First-principles data

We ran r2SCAN+rVV10 on the etch step Cl2(g) → Cl (on the site's neighbour Ge and the site's own Ge) + Cl (on the site's own Ge), with the surface's Ge-Ge parted (the first reaction of Cl2 near the Ge-Si back bond of (*Ge)(*Si)GeCl2; once the site has reacted with 1 Cl2) on chlorine-passivated Si0.5Ge0.5(100)-2×1 surface with a single Cl bonded to every dimer atom (at a site with one Ge that starts bonded to Cl at 2.18, Cl at 2.27, Si at 2.44 and Ge at 2.52 Å, 1.22 nm² cell) (remark: includes the strain of a crowded layer; one random arrangement of the alloy) and found that its TS bond distance of the Cl–Cl bond cleaved in the reaction is 2.09 angstrom.